monoclinic In₂Ga₄N₄SbP [Cm] | PBEsol | calculated bandgap: 0.0 eV
triclinic NiO₂F₂ [P1̄], lattice parameters set to PdO₂F₂ values | HSE06 | calculated bandgap: 2.2 eV
rhombohedral Ga₃InP₄ [R3m], lattice parameters set to InGa₃As₄ values | HSE06 | calculated bandgap: 1.2 eV
L12 Pt₃Zr [Pm3̄m], -1.5% biaxial strain parallel to (001) | HSE06 | calculated bandgap: 0.0 eV
PdCaF6 [R-3] | r2SCAN | calculated bandgap: 2.7 eV
orthorhombic AlRuTi [Cmcm] | vdW-DF2 | calculated bandgap: 0.0 eV
orthorhombic LuAcS₃ [Cmcm], lattice parameters set to AcLuSe₃ values | HISS | calculated bandgap: 2.5 eV
monoclinic HfRb₂Br₄I₂ [C2/m], -1.2% [010] uniaxial strain | HISS | calculated bandgap: 4.3 eV